Simulation summary

Task: estimate the rigid-ion Morse (force field) result for Al2SiO5 (C2/c).
Answer: energy per atom referenced to the P-1 structure 89.23 meV/atom

Task: estimate the LAK result for Fe2NiPt (Pmmm, #47) (ε_biax = +1.6% in the (010) plane, all other strains zero).
Answer: electronic density of states near the Fermi level (within about 0.2 eV) 0.585 states/eV per atom, mean magnitude of the group velocity on the Fermi surface 4.579 10⁵ m/s, degree of spin polarisation around E_F -59.81 % and largest on-site spin moment 3.164 μ_B

Q: What does vdW-DF-cx give for KS3Ta (R3c, #161)?
A: The V/N is 22 Å3/atom.

Q: What does PBE give for ZrSnO4 (I-4m2)?
A: The theoretical band-gap energy is 3.3 eV.